Calculated properties

When a freestanding sheet of Sn2PtS2Se4 (space group Cm) (2-layer) is calculated with PET-OMat-S+D3(BJ) (machine-learned potential), the cleavage energy is 0.44 J m⁻². When 1T-HfSe2 (space group P-3m1) is calculated with PET-OMAD-S+D3(BJ) (machine-learned potential), the E_form is -1.30 eV per atom. We ran DFT-HSE06 on a (11-20) slab of In3Ga2As3Sb2 (space group R3m) (8.6-Å-thick slab) and found that its electron affinity (EA) is 3.71 eV. When BaSrBi3Sb3 (space group P-4m2) is calculated with DFT-PBEsol, the atomic volume is 30.4 Å³/atom. When a sheet of NaBiAsBr (space group R3m) (1 layer) is calculated with DFT-r2SCAN (remark: doubtful), the electron affinity (EA) is 3.65 eV. When Cr substituting for Mo in W3Mo (space group R-3m) (under +1% of biaxial strain in the (0001) plane ({111} on the underlying cubic axes), 20% Cr) is calculated with DFT-PBE, the a-axis lattice constant is 9.084 Å, the c-axis length is 2.710 Å, the avg. dopant–NN distance (8 neighbors) is 2.739 Å and the relative variation of the volume per atom is -0.623 %. When a Ge_Al center in CaLaAlO4 (space group I4mm) (1 out of 5) is calculated with DFT (LDA) (remark: doubtful: it includes the strain energy of another functional's geometry), the ΔE_sub is 5.51 eV. When a (110) slab of TiCoCuAl (space group P4mm) (6.0-Å-thick slab) is calculated with DFT-PBEsol, the vacuum work function is 4.29 eV.